RPBE//rev-vdW-DF2 gives Al(CH3CH(CH2)CH3)3 adsorbed on Al-terminated θ-CuAl2(001) precovered with 1.6 acac per nm² (1.83 nm² cell, acac: acetylacetonate) (remark: the same calculation in rev-vdW-DF2 missed its lab check on clean surfaces; an adsorbed state may be short-lived) a change in adsorption energy from the clean surface (positive if weaker) of 1.43 eV.
optB88-vdW//rev-vdW-DF2 gives HCO adsorbed on Mo(110) in the presence of 1.7 preadsorbed ethylbenzene molecules per nm² (1.75 nm² cell, PhEt: ethylbenzene) (remark: the same calculation in rev-vdW-DF2 missed its lab check on clean surfaces; the search may have missed a lower arrangement of the layer; the clean surface's cell may differ in width) a change in adsorption energy from the clean surface (positive if weaker) of -0.03 eV.
r²SCAN+rVV10//rev-vdW-DF2 gives RuO4 adsorbed on Ru(10-15) precovered with 8.9 O per nm² (1.35 nm² cell) (remark: the same calculation in rev-vdW-DF2 missed its lab check on clean surfaces; the layer rearranges into a higher form than its reference, and a lower one may exist; it may split as it lands; the search may have missed a lower arrangement of the layer) a change in adsorption energy from the clean surface (positive if weaker) of 2.90 eV.
RPBE//rev-vdW-DF2 predicts that H2 adsorbed on the Rh(111) surface precovered with 13.9 × 10^14 H atoms/cm² (supercell area of 1.01 nm²) (remark: the same calculation in rev-vdW-DF2 missed its lab check on clean surfaces; it may split as it lands) has a change in adsorption energy from the clean surface (positive if weaker) of 0.30 eV.
rev-vdW-DF2 predicts that N2H4 adsorbed on Ir(111) precovered with 1.2 (MeCp) per nm² (1.61 nm² cell) (remark: this method missed its lab check on clean surfaces; the clean surface's cell may differ in width) has a change in adsorption energy from the clean surface (positive if weaker) of 0.30 eV.